According to DFT (LDA), PbSn2Ge3Si4 (No. 6) (remark: doubtful: it includes the strain energy of another functional's geometry) has a ΔE_mix vs. Cm Sn3Ge3Si4 and Cm Pb3Ge3Si4 of 0.368 meV per atom.
At the MACE-MPA-0 (machine-learned potential) level, the (11-20) surface of AlB2-type ScB2 (No. 191) (10.9 Å film) shows a surface energy σ of 2.88 J m⁻².
According to PET-OMAD-S (machine-learned potential), the (110) surface of AlInCu (No. 216) (8.6 Å film) has a surface energy σ of 1.03 J m⁻².
At the DFT-PBE level, the (11-20) surface of GaAlO3 (R3c) (4.9 Å film) shows a mean nearest-neighbour (NN) spacing of 1.847 Å, a slab thickness between the outermost nuclei of 4.330 Å and a shortest interatomic distance of 1.771 Å.
At the SevenNet-l3i5 (machine-learned potential) level, a neutral Li interstitial in hcp Li (P63/mmc) (48-atom cell, from the pure elements) shows a formation energy E_f of 0.60 eV.
At the DFT-PBE level, the (010) surface of SnSi2Ge3 (No. 44) (6.1 Å film, hydrogen-capped) shows an E_surf with the bulk solid and H2 molecules as reference states of 0.208 J m⁻².
At the PET-OMat-S (machine-learned potential) level, Sn_Zn^{×} in Sn2ZnMgO6 (No. 146) (40-atom cell, from the pure elements) shows a formation energy E_f of 1.65 eV.
According to DFT-PBE, a (11-20) film of AlBN2 (about 7 Å thick) has a theoretical Eg (direct) of 2.464 eV.
At the DFT-HSE06 level, PbCs2Cl6 (No. 139) shows a theoretical band-gap energy of 2.55 eV.
According to DFT-HSE06, HgCd2S3 (No. 119) (under +1% of biaxial strain in the (001) plane) has a theoretical widest gap in the density of states around EF of 1.494 eV and a theoretical HOMO-LUMO energy gap ΔEHL of 1.494 eV.
At the DFT-PBE level, the (010) surface of NiPdSi2 (No. 11) (6.8 Å film) (remark: doubtful) shows a mean density of states in a window of roughly ±0.2 eV centred on EF of 0.435 states/eV per atom.
At the r2SCAN+rVV10 level, V_Al^{×} (site 2 of 2) in ordered In0.5Al0.5As (No. 46) (32-atom cell) (remark: doubtful: the moment doesn't fit the electron count, so bands are partly filled on this k-mesh) shows a total spin magnetic moment of the cell of 0.657 μ_B and a max. atomic spin moment ms of 0.060 μ_B.
At the PET-MAD-S 1.6 (machine-learned potential) level, Ti2Hf2CN3 (No. 166) shows a frequency of the lowest Γ-point optical mode (negative values denote imaginary frequencies) of 92.42 cm-1.
At the DFT-PBEsol level, the (100) surface of α-Co2Si (4.8 Å film) shows a surface energy σ of 2.51 J m⁻².
According to DFT (LDA), the (001) surface of TiO2 (No. 62) (4.5 Å film) (remark: doubtful: it includes the strain energy of another functional's geometry) has a surface energy σ of 1.08 J m⁻². As measured, TiO2 (rutile, P42/mnm) has a mean surface energy of 2.2 J/m² (anhydrous surface).
According to DFT-r2SCAN, the (110) surface of NiVSi (No. 216) (7.8 Å film) (remark: doubtful) has a workfunction of 4.75 eV.
According to revTPSS, the (010) surface of Zn2CdMgO4 (No. 38) (4.0 Å film) (remark: doubtful: it includes the strain energy of another functional's geometry) has a surface energy σ of 2.60 J m⁻².
According to PBE+D3(BJ), a neutral Ti vacancy in TiS2 (P-3m1) (27-atom cell) has an average outward displacement of the defect's nearest neighbors of 0.041 Å and a max. displacement of host atoms of 0.057 Å.
At the DFT (LDA) level, In2Li3 (No. 166) shows a mean density of states in a window of roughly ±0.4 eV centred on EF of 0.215 states/eV per atom.
According to PET-OMat-S (machine-learned potential), MnLiAsO4 (No. 82) has an elastic constant C44 of 26.39 GPa, an isotropic Poisson ratio (VRH) of 0.346, an isotropic aggregate VP of 4.657 km s⁻¹, a polycrystalline shear wave velocity of 2.260 km s⁻¹ and an elastic-constant Debye temperature TD of 311.9 K.
At the r2SCAN+rVV10 level, a sheet of Mo2S3Te (P21/m) (2 layers) shows a CBM depth below vacuum of 4.89 eV.
At the DFT-PBEsol level, S_Se^{×} (site 2 of 2) in ordered CdS0.5Se0.5 (No. 156) (32-atom cell) shows an average outward displacement of the defect's nearest neighbors of -0.081 Å and a max. displacement of host atoms of 0.119 Å.
According to DFT-PBEsol, a (110)-oriented film of AlCr2 (about 8 Å thick) has a workfunction of 4.96 eV.
According to DFT-PBEsol, the (001) surface of TiSi2-type TiGe2 (10.9 Å film) has a surface energy σ of 1.76 J m⁻².